crystal  functional  d_reactant(Si-C), leaving ligand [Å]  total Wiberg-Mayer bond index to the leaving ligand  compliance-based force constant of the bond that breaks [N/m]  atoms-in-molecules (AIM) charge on the leaving ligand in the reactant [e]  electronic dissociation energy to frozen fragments [kJ/mol]
the gas-phase reaction SiPhCl3 → SiCl3 + Ph  PBE0-D3(BJ)  1.843  0.85  320  -0.65  432
the gas-phase reaction Si(vinyl)(OMe)3 → Si(OMe)3 + vinyl  PBE0-D3(BJ)  1.846  0.81  317  -0.71  458